Computed values

Compound	System	Functional	Remark	Result
splitting of the Si–F bond in Si(SiH₃)₃–F (a cluster mimicking Si after halogen-based etching) by molecular water under aqueous conditions	6 additional explicit water molecules, pure water, associative mechanism	ωB97M-V/SMD//B3LYP-D4	this method missed its lab check; no saddle was found, so a constrained structure stands in for it	Gibbs energy of the second transition state relative to the separated reactants (Si-F breaks, 25 °C) 57.2 kJ/mol
the aqueous cleavage of the Ti-N bond of Ti(OH)3-NHTi(OH)3 (a cluster model of the oxidised surface of a nitride of Ti) by H3PO4	3 further explicit waters, etchant at 1 mol/L, a path on which the metal first binds the new group	ωB97M-V/SMD//B3LYP-D4	this method missed its lab check; no saddle was found, so a constrained structure stands in for it; includes the metal's uptake of water; the metal may hold too few waters; forms with a further bridge, which can be much lower, were left out	Gibbs energy of the second transition state relative to the separated reactants (Ti-N breaks and H transfer, 25 °C) -34.3 kJ/mol
wet-etch step in which aqueous HF₂⁻ breaks the Si-O bond of the SiO₂ cluster model Si(OH)₂F-OSiH₃	plus 4 explicit H2O, etchant conc. 1 M, proceeding associatively	r2SCAN-D4/SMD//B3LYP-D4	this method missed its lab check; in ωB97M-V/SMD it lies below a neighboring minimum, so is no barrier from that side	Gibbs energy of the second transition state relative to the separated reactants (H transfer, 25 °C) 19.7 kJ/mol
cleavage of the Hf–O bond of the hafnium silicate cluster model HfF₃-OSi(OH)₃ by HF₂⁻ in water	3 additional explicit waters, etchant concentration 1 mol/L, via initial coordination of the entering group to the metal	ωB97M-V/C-PCM//B3LYP-D4	this method missed its lab check; includes the metal's uptake of water; the metal may hold too few waters; forms with a further bridge, which can be much lower, were left out	Gibbs energy of the second transition state relative to the separated reactants (Hf-F forms and H transfer, 25 °C) -124.3 kJ/mol; Gibbs energy of the second intermediate relative to the separated reactants (with the bond whole and a new group other than water on the metal, 25 °C) -168.4 kJ/mol; Gibbs energy of the third intermediate relative to the separated reactants (with the bond whole and a new group other than water on the metal, 25 °C) -179.8 kJ/mol
aqueous cleavage of the Ti-N bond of Ti(OOH)(OH)2-NHTi(OH)3 (a cluster model of titanium nitride in peroxide) by HCl	pathway with the new ligand coordinating to the metal first, 3 additional explicit waters, preformed etchant complex at 1 mol/L	ωB97M-V/C-PCM//B3LYP-D4	this method missed its lab check; no saddle was found, so a constrained structure stands in for it; includes the metal's uptake of water; the metal may hold too few waters; forms with a further bridge, which can be much lower, were left out	Gibbs energy of the second transition state relative to the separated reactants (Ti-N breaks, 25 °C) -9.7 kJ/mol
the aqueous cleavage of the Si-N bond of Si(NH2)(OH)2-NH2 (a cluster model of silicon nitride) by F⁻ with NH4⁺	3 further explicit waters, etchant at 1 mol/L, its parts already together, associative path	PBE0-D3(BJ)/SMD//B3LYP-D4	this method missed its lab check; in ωB97M-V/SMD it lies below a neighboring minimum, so is no barrier from that side	Gibbs energy of the second transition state relative to the separated reactants (H transfer, 25 °C) 24.1 kJ/mol
aqueous oxidation of the Si-Si bond of Si(OSiH3)(SiH3)(OH)-SiH3 (a cluster model of silicon with oxygen) by peracetic acid	3 more waters included explicitly, 1 mol dm⁻³ etchant, oxidation proceeds stepwise	r2SCAN-D4/SMD//B3LYP-D4	this method missed its lab check	Gibbs energy of the second transition state relative to the separated reactants (Si-O forms, Si-Si breaks and O-O breaks, 25 °C) 38.9 kJ/mol
wet-etch step in which aqueous H₂PO₄⁻ breaks the Zr-O bond of the ZrO₂ cluster model Zr(OH)₃-OZr(OH)₃	3 additional explicit waters, etchant concentration 1 mol/L, via initial coordination of the entering group to the metal	ωB97M-V/C-PCM//B3LYP-D4	this method missed its lab check; in ωB97M-V/SMD it lies below a neighboring minimum, so is no barrier from that side; includes the metal's uptake of water; the metal may hold too few waters; forms with a further bridge, which can be much lower, were left out	Gibbs energy of the second transition state relative to the separated reactants (H transfer, 25 °C) -131.0 kJ/mol
splitting of the silicon model compound Si(SiH₃)₃-SiH₃ at the Si-Si bond by the OH⁻ anion in water	plus 3 explicit H2O, etchant conc. 1 M, proceeding associatively	LC-ωPBE-D3(BJ)/SMD//B3LYP-D4	this method missed its lab check; no saddle was found, so a constrained structure stands in for it; in ωB97M-V/SMD it lies below a neighboring minimum, so is no barrier from that side	Gibbs energy of the second transition state relative to the separated reactants (Si-Si breaks, 25 °C) 60.1 kJ/mol